formula & case & functional & remark & initial-state In 1s binding-energy shift (relative to its element's mean in the defect-free film) [eV] & initial-state In 1s binding-energy shift (relative to the same atom without the defect) [eV] \\
\hline
In$_{2}$O$_{3}$ in the amorphous phase & In atom (bonded to 5 O; 2.82 Å from the defect) at interstitial H (charge -1; as a hydroxyl; nearest metals In at 2.6 Å, In at 2.7 Å, In at 2.8 Å, In at 2.9 Å and In at 3.0 Å) & DFT-r2SCAN & not checked against measurements; a learned potential made the glass; metals trap two of the electrons, and in HSE06 such forms are almost never as stable as charge +1; includes a lasting rearrangement of the glass; without the cell's charged background, about 0.2 eV higher per unit of positive charge; with the core hole its sign may differ & 0.58 & 0.32 \\
a-InGaO (In:Ga = 3:1) & In atom (bonded to 6 O; 3.25 Å from the defect) at an O vacancy holding two H (charge +2; as one H on metal and a hydroxyl; the missing O was bonded to 3 In; nearest metals In at 1.8 Å, In at 2.2 Å, In at 2.3 Å, In at 3.7 Å and In at 3.7 Å) & DFT-r2SCAN & not checked against measurements; a learned potential made the glass; without the cell's charged background, about 0.2 eV higher per unit of positive charge; with the core hole its sign may differ & -0.08 & 0.02 \\
amorphous InGaZnO_x (In/Ga/Zn molar ratio 3/1/2) & In atom (bonded to 5 O; 3.84 Å from the defect) at interstitial H (charge -1; as a hydroxyl; nearest metals In at 2.6 Å, In at 2.6 Å, Ga at 2.7 Å, Zn at 2.8 Å and In at 3.1 Å) & DFT-r2SCAN & not checked against measurements; a learned potential made the glass; it may ionize in a larger cell; metals trap two of the electrons, and in HSE06 such forms are almost never as stable as charge +1; without the cell's charged background, about 0.2 eV higher per unit of positive charge; with the core hole its sign may differ & 0.36 & 0.04 \\
InGaZnO$_{4}$ (amorphous, quench rate = 270 K/ps) & In atom (bonded to 5 O; 2.18 Å from the defect) at an O vacancy (charge +2; the missing O was bonded to 2 In and 2 Zn; nearest metals In at 2.2 Å, In at 2.4 Å, Zn at 2.7 Å, Zn at 2.9 Å and Zn at 3.1 Å) & DFT-r2SCAN & not checked against measurements; a learned potential made the glass; without the cell's charged background, about 0.2 eV higher per unit of positive charge; with the core hole its sign may differ & 0.34 & 0.32 \\
amorphous In-Ga-Zn oxide (In:Ga:Zn = 3:1:1) & In atom (bonded to 6 O; 3.51 Å from the defect) at an O vacancy (charge 0; the missing O was bonded to 2 In and 1 Ga; nearest metals Ga at 1.6 Å, In at 1.9 Å, In at 2.6 Å, In at 3.5 Å and In at 3.7 Å) & DFT-r2SCAN & not checked against measurements; a learned potential made the glass; it may ionize in a larger cell; with the core hole its sign may differ & -0.16 & -0.08 \\
amorphous InGaZnO_x (In/Ga/Zn molar ratio 10/1/1) & In atom (bonded to 5 O; 3.64 Å from the defect) at interstitial H (charge +1; as a hydroxyl; nearest metals In at 2.7 Å, In at 2.7 Å, In at 2.8 Å, In at 2.8 Å and In at 2.9 Å) & DFT-r2SCAN & not checked against measurements; a learned potential made the glass; without the cell's charged background, about 0.2 eV higher per unit of positive charge; with the core hole its sign may differ & -0.17 & 0.03 \\
a-InGaO (In:Ga = 1:1) & In atom (bonded to 5 O; 3.63 Å from the defect) at an O vacancy holding two H (charge 0; as two H on metals; the missing O was bonded to 1 In and 2 Ga; nearest metals Ga at 1.9 Å, Ga at 2.0 Å, In at 2.2 Å, In at 3.5 Å and Ga at 3.7 Å) & DFT-r2SCAN & not checked against measurements; a learned potential made the glass; with the core hole its sign may differ & -0.16 & -0.02 \\
amorphous In-Zn oxide (In:Zn = 1:2) & In atom (bonded to 5 O; to 6 O without the defect; 2.59 Å from the defect) at an O vacancy (charge 0; the missing O was bonded to 2 In and 2 Zn; nearest metals In at 1.5 Å, Zn at 1.9 Å, In at 2.6 Å, Zn at 3.0 Å and Zn at 3.0 Å) & DFT-r2SCAN & not checked against measurements; a learned potential made the glass; with the core hole its sign may differ & 0.23 & 0.24 \\
amorphous InGaZnO_x (In/Ga/Zn molar ratio 2/2/1) & In atom (bonded to 6 O; 2.61 Å from the defect) at interstitial H (charge +1; as a hydroxyl; nearest metals Ga at 2.3 Å, Ga at 2.5 Å, Ga at 2.5 Å, In at 2.6 Å and Zn at 3.0 Å) & DFT-r2SCAN & not checked against measurements; a learned potential made the glass; without the cell's charged background, about 0.2 eV higher per unit of positive charge; with the core hole its sign may differ & 0.12 & 0.14 \\
amorphous InGaZnO_x (In/Ga/Zn molar ratio 5/1/3) & In atom (bonded to 6 O; 2.60 Å from the defect) at interstitial H (charge -1; as a hydroxyl; nearest metals In at 2.5 Å, In at 2.6 Å, In at 2.6 Å, In at 2.7 Å and Zn at 3.4 Å) & DFT-r2SCAN & not checked against measurements; a learned potential made the glass; it may ionize in a larger cell; metals trap two of the electrons, and in HSE06 such forms are almost never as stable as charge +1; includes a lasting rearrangement of the glass; without the cell's charged background, about 0.2 eV higher per unit of positive charge; with the core hole its sign may differ & 0.18 & 0.26 \\
amorphous InGaZnO_x (In/Ga/Zn molar ratio 4/2/3) & In atom (neighbours O at 2.05, 2.05, 2.06 and 2.16 Å; nearest metal Zn at 3.24 Å; 3.5 Å from the defect) at an O vacancy (charge +2; the missing O was bonded to 2 In, 1 Ga and 1 Zn; nearest metals Zn at 2.0 Å, In at 2.2 Å, Ga at 2.3 Å, In at 2.6 Å and Zn at 3.1 Å) & DFT-r2SCAN & not checked against measurements; a learned potential made the glass; without the cell's charged background, about 0.2 eV higher per unit of positive charge; with the core hole its sign may differ & 0.76 & 0.53 \\
amorphous InGaZnO_x (In/Ga/Zn molar ratio 2/1/1) & In atom (bonded to 5 O; to 4 O without the defect; 2.93 Å from the defect) at interstitial H (charge +1; as a hydroxyl; nearest metals Zn at 2.3 Å, In at 2.6 Å, In at 2.7 Å, In at 2.9 Å and In at 2.9 Å) & DFT-r2SCAN & not checked against measurements; a learned potential made the glass; without the cell's charged background, about 0.2 eV higher per unit of positive charge; with the core hole its sign may differ & 0.25 & 0.05 \\
amorphous InGaZnO_x (In/Ga/Zn molar ratio 1/3/2) & In atom (with a share of the trapped electrons; neighbours O at 2.08, 2.16, 2.24 and 2.35 Å; nearest metal Ga at 2.70 Å; 2.13 Å from the defect) at an O vacancy holding one H (charge -1; as H on metal; the missing O was bonded to 3 Ga; nearest metals Ga at 1.4 Å, In at 2.1 Å, Zn at 2.4 Å, Ga at 3.3 Å and Ga at 3.4 Å) & DFT-r2SCAN & not checked against measurements; a learned potential made the glass; metals trap two of the electrons, and in HSE06 such forms are almost never as stable as charge +1; without the cell's charged background, about 0.2 eV higher per unit of positive charge; with the core hole its sign may differ & 0.20 & 0.02 \\
amorphous In-Ga-Zn oxide (In:Ga:Zn = 2:3:1) & In atom (with a share of the trapped electrons; neighbours O at 2.14, 2.16, 2.17 and 2.28 Å; nearest metal In at 2.95 Å; 1.53 Å from the defect) at an O vacancy holding one H (charge -1; as H on metal; the missing O was bonded to 2 In, 1 Ga and 1 Zn; nearest metals In at 1.5 Å, In at 1.8 Å, In at 2.6 Å, In at 2.8 Å and Ga at 3.4 Å) & DFT-r2SCAN & not checked against measurements; a learned potential made the glass; metals trap two of the electrons, and in HSE06 such forms are almost never as stable as charge +1; without the cell's charged background, about 0.2 eV higher per unit of positive charge; with the core hole its sign may differ & 0.23 & 0.62 \\
a-InZnO (In:Zn = 1:5) & In atom (bonded to 6 O; 3.77 Å from the defect) at an O vacancy (charge 0; the missing O was bonded to 1 In and 3 Zn; nearest metals Zn at 1.7 Å, Zn at 1.8 Å, Zn at 2.1 Å, In at 2.2 Å and Zn at 2.9 Å) & DFT-r2SCAN & not checked against measurements; a learned potential made the glass; it may ionize in a larger cell; with the core hole its sign may differ & 0.08 & 0.07 \\
amorphous InGaZnO_x (In/Ga/Zn molar ratio 2/1/2) & In atom (bonded to 5 O; 3.86 Å from the defect) at an O vacancy (charge +2; the missing O was bonded to 2 In, 1 Ga and 1 Zn; nearest metals Ga at 2.1 Å, Zn at 2.4 Å, In at 2.4 Å, In at 2.6 Å and Ga at 3.2 Å) & DFT-r2SCAN & not checked against measurements; a learned potential made the glass; without the cell's charged background, about 0.2 eV higher per unit of positive charge; with the core hole its sign may differ & 0.60 & 0.12 \\
a-InZnO (In:Zn = 1:3) & In atom (bonded to 5 O; to 6 O without the defect; 2.69 Å from the defect) at an O vacancy holding one H (charge +1; as H on metal; the missing O was bonded to 3 In and 1 Zn; nearest metals Zn at 2.0 Å, In at 2.1 Å, In at 2.2 Å, In at 2.7 Å and Zn at 2.8 Å) & DFT-r2SCAN & not checked against measurements; a learned potential made the glass; without the cell's charged background, about 0.2 eV higher per unit of positive charge; with the core hole its sign may differ & 0.05 & -0.01 \\
amorphous InGaZnO_x (In/Ga/Zn molar ratio 5/1/6) & In atom (bonded to 6 O; 2.72 Å from the defect) at interstitial H (charge -1; as a hydroxyl; nearest metals Zn at 2.4 Å, Zn at 2.5 Å, In at 2.7 Å, Zn at 2.9 Å and Zn at 3.3 Å) & DFT-r2SCAN & not checked against measurements; a learned potential made the glass; it may ionize in a larger cell; metals trap two of the electrons, and in HSE06 such forms are almost never as stable as charge +1; without the cell's charged background, about 0.2 eV higher per unit of positive charge; with the core hole its sign may differ & 0.05 & 0.07 \\
amorphous InGaZnO_x (In/Ga/Zn molar ratio 1/1/2) & In atom (bonded to 5 O; to 6 O without the defect; 3.92 Å from the defect) at interstitial H (charge -1; as H on metal; nearest metals Ga at 1.6 Å, Zn at 2.1 Å, Zn at 3.0 Å, In at 3.2 Å and Zn at 3.3 Å) & DFT-r2SCAN & not checked against measurements; a learned potential made the glass; usually not the lowest form at this charge; includes a lasting rearrangement of the glass; without the cell's charged background, about 0.2 eV higher per unit of positive charge; with the core hole its sign may differ & 0.27 & 0.54 \\
a-InZnO (In:Zn = 5:1) & In atom (bonded to 5 O; to 4 O without the defect; 3.95 Å from the defect) at an O vacancy (charge +2; the missing O was bonded to 4 In; nearest metals In at 2.1 Å, In at 2.2 Å, In at 2.4 Å, In at 2.8 Å and In at 3.6 Å) & DFT-r2SCAN & not checked against measurements; a learned potential made the glass; without the cell's charged background, about 0.2 eV higher per unit of positive charge; with the core hole its sign may differ & -0.37 & -0.27 \\
amorphous InGaZnO_x (In/Ga/Zn molar ratio 4/1/1) & In atom (bonded to 5 O; 3.93 Å from the defect) at an O vacancy holding one H (charge +1; as H on metal; the missing O was bonded to 4 In; nearest metals In at 2.0 Å, In at 2.1 Å, In at 2.2 Å, In at 2.8 Å and In at 3.7 Å) & DFT-r2SCAN & not checked against measurements; a learned potential made the glass; without the cell's charged background, about 0.2 eV higher per unit of positive charge; with the core hole its sign may differ & 0.52 & -0.01 \\
a-InGaO (In:Ga = 2:1) & In atom (bonded to 5 O; 3.10 Å from the defect) at interstitial H (charge +1; as a hydroxyl; nearest metals Ga at 2.5 Å, Ga at 2.6 Å, In at 2.7 Å, In at 2.8 Å and In at 2.9 Å) & DFT-r2SCAN & not checked against measurements; a learned potential made the glass; without the cell's charged background, about 0.2 eV higher per unit of positive charge; with the core hole its sign may differ & 0.04 & -0.02 \\
amorphous InGaZnO_x (In/Ga/Zn molar ratio 1/1/4) & In atom (with a share of the trapped electrons; neighbours O at 2.10, 2.12, 2.13, 2.28 and 2.44 Å; nearest metal In at 3.20 Å; 2.17 Å from the defect) at an O vacancy (charge 0; the missing O was bonded to 2 In and 2 Zn; nearest metals In at 1.8 Å, In at 2.2 Å, Zn at 2.4 Å, Zn at 3.0 Å and Zn at 3.4 Å) & DFT-r2SCAN & not checked against measurements; a learned potential made the glass; it may ionize in a larger cell; with the core hole its sign may differ & 0.21 & 0.59 \\